First-principles data

Compound; Space group; System; Functional; Result; observed
BaTaO3; R-3m; under -2% of biaxial strain in the (111) plane; r2SCAN; near-Fermi-level density of states (DOS, window half-width ≈ 0.4 eV) 0.225 states/eV per atom; -
Sr2HfTiO6(100); I4/m; 8.3 Å film; LDA; "average nearest-neighbour interatomic distance 2.022 Å; height difference between the highest and lowest nuclei in the film 7.519 Å; shortest interatomic distance 1.752 Å"; -
Ba3In2Sb4; C2/m; -; RPBE; near-Fermi-level density of states (DOS, window half-width ≈ 0.4 eV) 0.202 states/eV per atom; -
CsCl-type KI(110); -; 15.4 Å film; PET-MAD-S 1.6+D3(BJ) (machine-learned potential); surface energy per unit area 0.24 J/m²; KI (Fm-3m): surface energy 0.139 J/m² ((001) face, extrapolated to 0 K, cleavage or contact angle)